DFT results

When tetragonal perovskite RbTaO3 [P4mm] is calculated with hybrid DFT (HSE06), the calculated band gap E_g is 3.5 eV.
We ran DD-r2SCANH with spin-orbit coupling on Cs3SbO3 [P213] and found that its calculated band gap E_g is 5.5 eV.